[PET-OMat-S+D3(BJ) (machine-learned potential)] Li3AgCu2P2S8 (space group C2): G_VRH = 19.40 GPa, polycrystalline Young's modulus (Hill) = 52.17 GPa, highest phonon frequency at q = 0 for the cell used in the calculation = 530.8 cm^-1, E_mix (ref. Ag2CuPS4 and Li2CuPS4, both Aem2) = 2.633 meV/atom, Poisson's ratio νH in the Hill approximation = 0.344, longitudinal wave speed cL in a polycrystal = 5.014 km s⁻¹
[PET-OMat-S (machine-learned potential)] CaIn2Ge2 (space group P-3m1, No. 164): G_VRH = 19.70 GPa, polycrystalline Young's modulus (Hill) = 50.46 GPa, stiffness matrix element C11 = 73.50 GPa, stiffness matrix element C12 = 24.87 GPa, stiffness matrix element C13 = 23.18 GPa, stiffness matrix element C33 = 58.06 GPa
[PET-MAD-S 1.6 (machine-learned potential)] Mg2CdSc6In3 (space group C2/m, No. 12): G_VRH = 34.78 GPa, polycrystalline Young's modulus (Hill) = 87.20 GPa, highest phonon frequency at q = 0 for the cell used in the calculation = 280.6 cm^-1, Poisson's ratio νH in the Hill approximation = 0.254, longitudinal wave speed cL in a polycrystal = 4.686 km s⁻¹, polycrystalline shear wave velocity = 2.691 km s⁻¹
[SevenNet-0 (machine-learned potential)] LaBiO2Te (space group P21/m): G_VRH = 22.58 GPa, polycrystalline Young's modulus (Hill) = 60.03 GPa, highest phonon frequency at q = 0 for the cell used in the calculation = 388.2 cm^-1, Poisson's ratio νH in the Hill approximation = 0.329, longitudinal wave speed cL in a polycrystal = 3.500 km s⁻¹, polycrystalline shear wave velocity = 1.765 km s⁻¹
[SevenNet-0 (machine-learned potential)] Ac4Cd4AsP3O4 (space group I4mm, No. 107): G_VRH = 30.06 GPa, polycrystalline Young's modulus (Hill) = 79.74 GPa, highest phonon frequency at q = 0 for the cell used in the calculation = 495.6 cm^-1, E_mix (ref. AcCdPO and AcCdAsO, both P4/nmm) = 3.468 meV/atom, Poisson's ratio νH in the Hill approximation = 0.327, longitudinal wave speed cL in a polycrystal = 3.919 km s⁻¹
[r2SCAN] Cd4SSe3 (space group Amm2, No. 38): G_VRH = 15.70 GPa, polycrystalline Young's modulus (Hill) = 42.93 GPa, Poisson's ratio νH in the Hill approximation = 0.368, longitudinal wave speed cL in a polycrystal = 3.753 km s⁻¹, polycrystalline shear wave velocity = 1.717 km s⁻¹, ΘD (elastic) = 189.7 K
[MACE-MPA-0 (machine-learned potential)] CaSnGe3O9 (space group C2, No. 5): G_VRH = 46.52 GPa, polycrystalline Young's modulus (Hill) = 120.6 GPa, highest phonon frequency at q = 0 for the cell used in the calculation = 826.6 cm^-1, E_mix (ref. CaGe4O9 and CaSn4O9, both C2) = -42.88 meV/atom, Poisson's ratio νH in the Hill approximation = 0.297, longitudinal wave speed cL in a polycrystal = 5.917 km s⁻¹
[SevenNet-l3i5 (machine-learned potential)] VCrMoMn3 (space group I4/mmm, No. 139): G_VRH = 53.16 GPa, polycrystalline Young's modulus (Hill) = 148.4 GPa, highest phonon frequency at q = 0 for the cell used in the calculation = 270.6 cm^-1, Poisson's ratio νH in the Hill approximation = 0.396, longitudinal wave speed cL in a polycrystal = 6.103 km s⁻¹, polycrystalline shear wave velocity = 2.533 km s⁻¹
[MACE-MPA-0 (machine-learned potential)] NiAg2Cu2Ir2 (space group Cm, No. 8): G_VRH = 49.17 GPa, polycrystalline Young's modulus (Hill) = 134.0 GPa, highest phonon frequency at q = 0 for the cell used in the calculation = 201.3 cm^-1, Poisson's ratio νH in the Hill approximation = 0.363, longitudinal wave speed cL in a polycrystal = 4.178 km s⁻¹, polycrystalline shear wave velocity = 1.938 km s⁻¹
[PET-OMAD-S (machine-learned potential)] Ta5W2 (space group R-3m, No. 166): G_VRH = 42.12 GPa, polycrystalline Young's modulus (Hill) = 118.1 GPa, stiffness matrix element C11 = 255.0 GPa, stiffness matrix element C12 = 176.0 GPa, stiffness matrix element C13 = 166.6 GPa, stiffness matrix element C33 = 271.8 GPa
[PET-OMAD-S (machine-learned potential)] MgGeN2 (space group I-42d, No. 122): G_VRH = 76.63 GPa, polycrystalline Young's modulus (Hill) = 196.6 GPa, stiffness matrix element C11 = 238.2 GPa, stiffness matrix element C12 = 94.95 GPa, stiffness matrix element C13 = 131.6 GPa, stiffness matrix element C33 = 172.4 GPa
[PET-OMat-S+D3(BJ) (machine-learned potential)] Rb2CdZn2S4 (space group C2/m, No. 12): G_VRH = 16.93 GPa, polycrystalline Young's modulus (Hill) = 43.77 GPa, Poisson's ratio νH in the Hill approximation = 0.292, longitudinal wave speed cL in a polycrystal = 3.711 km s⁻¹, polycrystalline shear wave velocity = 2.010 km s⁻¹, ΘD (elastic) = 231.9 K